Computed values

According to r²SCAN-D4//PBE0-D3(BJ), the gas-phase reaction Mg(OMe)2 + NH3 → Mg(NH2)(OMe) + MeOH (remark: not checked against measurements) has an enthalpy change of the reaction at 298 K of 60.8 kJ mol⁻¹.

At the PW6B95-D3(BJ)//ωB97X-D3(BJ) level, the exchange reaction Pt(CH3)2(CO)2(g) + Zn(C2H5)2(g) → Pt(C2H5)(CH3)(CO)2(g) + Zn(C2H5)(CH3)(g) (remark: not checked against measurements) shows a ΔH of reaction at 298 K of -10.8 kJ mol⁻¹.

According to CCSD(T)//PBE0-D3(BJ), the gas-phase reaction AlH(CH3)2 → AlH(CH3) + CH3 (remark: not checked against measurements) has a molar reaction enthalpy at 298 K of 343.6 kJ mol⁻¹.

At the PW6B95-D3(BJ)//ωB97X-D3(BJ) level, the gas-phase abstraction MoH2Cp2 + Cl → MoHCp2 + HCl (remark: the same calculation in ωB97M-V missed its lab check on transition metals' reaction enthalpies) shows a ΔH of reaction at 298 K of -149.9 kJ mol⁻¹.

At the r²SCAN+rVV10//PBE0-D3(BJ) level, the gas-phase reaction RhF3 → RhF2 + F (remark: not checked against measurements) shows a molar reaction enthalpy at 298 K of 305.3 kJ mol⁻¹.

At the r²SCAN-D4//ωB97X-D3(BJ) level, the insertion channel of the gas-phase SiH2 + MoF5 reaction leading to Mo(SiH2F)F4 (remark: the same calculation in ωB97M-V missed its lab check on transition metals' reaction enthalpies) shows a ΔH of reaction at 298 K of -290.1 kJ mol⁻¹.

At the PBE0-D3(BJ) level, the gas-phase reaction Ta(NMe2)5 → TaH(NMe2)4 + MeN=CH2 (remark: not checked against measurements) shows an enthalpy change of the reaction at 298 K of 163.4 kJ mol⁻¹ and an entropy change of the reaction at 298 K and 1 bar of 196 J/(mol K).

At the ωB97M-V//PBE0-D3(BJ) level, the gas-phase reaction Zn(NHMe)2 → ZnH(NHMe) + HN=CH2 (remark: not checked against measurements) shows an enthalpy change of the reaction at 298 K of 105.4 kJ mol⁻¹, a ΔGr at 298 K and 1 bar of 60 kJ mol⁻¹, a ΔGr at 500 K and 1 bar of 27 kJ mol⁻¹ and a ΔGr at 700 K and 1 bar of -5 kJ mol⁻¹.